Computed values

We ran HISS on carbon substituting for oxygen adjacent to phosphorus substituting for silicon in alpha-quartz SiO2 (total magnetic moment 0 μB for q = +3 and 1 μB for q = +2) (remark: one charge is never the lowest (negative U); the pair isn't bound at some charges; an unsure charge correction; other motions may carry the capture; one vibration describes it poorly; such barriers missed their lab check, and real ones can be far lower) and found that its activation barrier for capture of an electron at charge +3, Marcus model is 2.08 eV.
We ran DD-r²SCAN on magnesium substituting for gallium adjacent to a gallium-site vacancy in GaN (spin-polarized, total moment 2 μB at charge state 0 and 3 μB at charge state -1, not the lowest-energy structure but a metastable one at charge state 0) (remark: may be a broken-symmetry spin state; the spin is unsure; the carrier's state changes on the way, so the curve is extrapolated; the carrier changes its orbital on the way; such barriers missed their lab check, and real ones can be far lower) and found that its activation barrier for capture of an electron at charge 0, Marcus model is 1.52 eV.
We ran r2SCAN on C on N's site next to interstitial H in beta-Si3N4 in P63/m (on the N site with 3 Si neighbours at a mean 1.74 Å, net spin 1 μB at charge -1 and 0 μB at charge -2, in a metastable form at charge -2) (remark: one charge is never the lowest (negative U); the pair isn't bound at some charges; from an extrapolated curve; such barriers missed their lab check, and real ones can be far lower) and found that its activation barrier for capture of an electron at charge -1, Marcus model is 0.31 eV, its classical barrier for hole capture at charge state -2 (configuration-coordinate diagram) is 1.58 eV and its E_b (Marcus), hole capture, q = -2 is 1.48 eV.
We ran HISS on tungsten substituting for hafnium adjacent to an oxygen-site vacancy in monoclinic HfO2 in P2_1/c (oxygen site having 3 hafnium neighbours, mean distance 2.08 Å, excess of spin-up over spin-down worth 1 μB at charge +3 and 2 μB at charge +2) (remark: the spin is unsure; the pair isn't bound at some charges; such barriers missed their lab check, and real ones can be far lower) and found that its activation barrier for capture of an electron at charge +3, Marcus model is 0.97 eV.
When technetium substituting for zirconium in monoclinic ZrO2 in P2_1/c (spin-polarized, total moment 2 μB at charge state -3 and 1 μB at charge state -4, not the lowest-energy structure but a metastable one at charge state -3) is calculated with HSE06 (remark: one charge is never the lowest (negative U); the carrier changes its orbital on the way; one vibration describes it poorly; such barriers missed their lab check, and real ones can be far lower), the activation barrier for capture of an electron at charge -3, Marcus model is 0.11 eV.
We ran DD-r²SCAN on interstitial O next to interstitial O in InGaZnO4 in P2/m (with its cations ordered, net spin 0 μB at charge 0 and 1 μB at charge -1, in a metastable form at charge 0) (remark: a lower electronic state was found; it has rearranged away from the named sites; one charge is never the lowest (negative U); the pair isn't bound at some charges; one vibration describes it poorly; from an extrapolated curve; such barriers missed their lab check, and real ones can be far lower) and found that its activation barrier for capture of an electron at charge 0, Marcus model is 0.37 eV and its E_b (Marcus), hole capture, q = -1 is 0.08 eV.
We ran HISS on magnesium substituting for germanium in alpha-quartz GeO2 in P3_121 (spin-polarized, total moment 0 μB at charge state 0 and 1 μB at charge state -1, not the lowest-energy structure but a metastable one at charge state -1) (remark: it has rearranged away from the named sites; one vibration describes it poorly; from an extrapolated curve; such barriers missed their lab check, and real ones can be far lower) and found that its activation barrier for capture of an electron at charge 0, Marcus model is 0.36 eV and its E_b (Marcus), hole capture, q = -1 is 1.33 eV.
We ran DD-r²SCAN on an arsenic-site vacancy in AlAs (total magnetic moment 1 μB for q = +2 and 0 μB for q = +1) (remark: one charge is never the lowest (negative U); other motions may carry the capture; such barriers missed their lab check, and real ones can be far lower) and found that its activation barrier for capture of an electron at charge +2, Marcus model is 0.68 eV.
We ran HISS on aluminum at a substitutional site adjacent to a single vacancy in cubic diamond (C) (total magnetic moment 0 μB for q = +1 and 1 μB for q = 0) (remark: such barriers missed their lab check, and real ones can be far lower) and found that its E_b (Marcus), hole capture, q = 0 is 0.34 eV.
We ran HSE06 on scandium substituting for titanium in anatase (TiO2) (total magnetic moment 1 μB for q = 0 and 0 μB for q = -1) (remark: the same atoms are lower as another defect; from an extrapolated curve; such barriers missed their lab check, and real ones can be far lower) and found that its activation barrier for capture of an electron at charge 0, Marcus model is 0.45 eV.
When Ni on B's site in cubic BAs in F-43m (net spin 3 μB at charge 0 and 2 μB at charge -1) is calculated with HISS (remark: such barriers missed their lab check, and real ones can be far lower), the E_b (Marcus), hole capture, q = -1 is 0.28 eV.
We ran r2SCAN on the hydrogen interstitial in 2H-MoS2 in P6_3/mmc (total magnetic moment 1 μB for q = 0 and 0 μB for q = -1) (remark: such barriers missed their lab check, and real ones can be far lower) and found that its activation barrier for capture of an electron at charge 0, Marcus model is 0.01 eV and its E_b (Marcus), hole capture, q = -1 is 1.72 eV.
We ran HISS on boron substituting for silicon adjacent to a silicon-site vacancy in zincblende SiGe in F-43m (alloy with ordered site occupancy, spin-only moment 0 μ_B at charge state +1, 1 μ_B at charge state 0) (remark: the same atoms are lower as another defect; such barriers missed their lab check, and real ones can be far lower) and found that its activation barrier for capture of an electron at charge +1, Marcus model is 1.81 eV, its classical barrier for hole capture at charge state 0 (configuration-coordinate diagram) is 0.04 eV and its E_b (Marcus), hole capture, q = 0 is 0.06 eV.
When carbon substituting for nitrogen in hexagonal BN (total magnetic moment 1 μB for q = 0 and 0 μB for q = -1) is calculated with HSE06 (remark: such barriers missed their lab check, and real ones can be far lower), the E_b (Marcus), hole capture, q = -1 is 2.41 eV.
When aluminum substituting for gallium adjacent to an oxygen-site vacancy in beta-Ga2O3 in C2/m (O site with 3 Ga neighbours at a mean 1.91 Å and Ga site with 6 O neighbours at a mean 2.00 Å, magnetic moment 0 μ_B at q = +2 and 1 μ_B at q = +1, metastable configuration at q = +2) is calculated with HISS (remark: one charge is never the lowest (negative U); the pair isn't bound at some charges; one vibration describes it poorly; the host also self-traps holes; from an extrapolated curve; such barriers missed their lab check, and real ones can be far lower), the E_b (Marcus), hole capture, q = +1 is 0.39 eV.
When sulfur at a substitutional site adjacent to a single vacancy in Ge (total magnetic moment 0 μB for q = 0 and 1 μB for q = -1) is calculated with HSE06 (remark: the spin is unsure; depends on the cell's size; such barriers missed their lab check, and real ones can be far lower), the activation barrier for capture of an electron at charge 0, Marcus model is 0.61 eV.
We ran HISS on Mg on Si's site next to Si on C's site in 4H-SiC in P63mc (on the quasi-cubic site of C and the quasi-cubic site of Si, net spin 1 μB at charge +3 and 2 μB at charge +2) (remark: it has rearranged away from the named sites; one charge is never the lowest (negative U); one vibration describes it poorly; such barriers missed their lab check, and real ones can be far lower) and found that its activation barrier for capture of an electron at charge +3, Marcus model is 0.86 eV and its E_b (Marcus), hole capture, q = +2 is 0.24 eV.
When sulfur at a substitutional site adjacent to tellurium at a substitutional site in Si (total magnetic moment 1 μB for q = +1 and 0 μB for q = 0) is calculated with DD-r²SCAN (remark: depends on the cell's size; such barriers missed their lab check, and real ones can be far lower), the activation barrier for capture of an electron at charge +1, Marcus model is 0.29 eV.
When interstitial H in rhombohedral LaAlO3 in R-3c (net spin 1 μB at charge 0 and 0 μB at charge -1) is calculated with DD-r²SCAN (remark: one charge is never the lowest (negative U); one vibration describes it poorly; such barriers missed their lab check, and real ones can be far lower), the activation barrier for capture of an electron at charge 0, Marcus model is 0.08 eV.
We ran r2SCAN on carbon substituting for oxygen in hexagonal La2O3 (spin-polarized, total moment 0 μB at charge state +4 and 1 μB at charge state +3, not the lowest-energy structure but a metastable one at charge state +3) (remark: it has rearranged away from the named sites; one charge is never the lowest (negative U); such barriers missed their lab check, and real ones can be far lower) and found that its activation barrier for capture of an electron at charge +4, Marcus model is 0.02 eV.
We ran DD-r²SCAN on a vacancy of O next to interstitial H in HfZrO4 in Pc (on the O site with 2 Hf + 2 Zr neighbours at a mean 2.19 Å, net spin 1 μB at charge 0 and 0 μB at charge -1, in a metastable form at charge 0) (remark: one charge is never the lowest (negative U); one vibration describes it poorly; such barriers missed their lab check, and real ones can be far lower) and found that its activation barrier for capture of an electron at charge 0, Marcus model is 0.00 eV.
We ran DD-r²SCAN on the hydrogen interstitial in wurtzite BeO (spin-polarized, total moment 0 μB at charge state +1 and 1 μB at charge state 0, not the lowest-energy structure but a metastable one at charge state +1) (remark: one charge is never the lowest (negative U); one vibration describes it poorly; the carrier changes its orbital on the way; such barriers missed their lab check, and real ones can be far lower) and found that its activation barrier for capture of an electron at charge +1, Marcus model is 0.01 eV.
We ran HSE06 on interstitial H in zinc-blende GaP in F-43m (net spin 1 μB at charge 0 and 0 μB at charge -1, in a metastable form at charge 0) (remark: one charge is never the lowest (negative U); such barriers missed their lab check, and real ones can be far lower) and found that its E_b (Marcus), hole capture, q = -1 is 0.03 eV.
When P on O's site in rutile SnO2 in P42/mnm (net spin 0 μB at charge +7 and 1 μB at charge +6, in a metastable form at charge +6) is calculated with HSE06 (remark: it has rearranged away from the named sites; one charge is never the lowest (negative U); an unsure charge correction; from an extrapolated curve; such barriers missed their lab check, and real ones can be far lower), the activation barrier for capture of an electron at charge +7, Marcus model is 0.19 eV and the E_b (Marcus), hole capture, q = +6 is 0.13 eV.